Compound	Symmetry	Functional	Remark	Energy relative to the composition-weighted average of YVO4 and DyVO4 in their I41/amd forms [meV atom⁻¹]
DyYV2O8	I-4m2, tetragonal	PBEsol+U	doubtful: it includes the strain energy of another functional's geometry	-0.123